{"formula": "zinc-blende indium phosphide", "case": "P-site O, charge +1, no free-carrier scattering, 1e20 defects/cm³, 300 K, relaxation-time approximation", "xc": "PBEsol (partly with r²SCAN force constants) + T-matrix and Boltzmann transport", "remark": "the same calculation in r2SCAN missed its lab check on dopants that give free carriers; the defect's scattering is probably a little low; the change in the bonds probably reaches beyond the atoms calculated", "cut-off frequency below which phonon modes account for 50% of the lattice heat conduction [THz]": 1.3, "phonon mean free path ℓ at which the normalised accumulated κ is 50% [nm]": 500}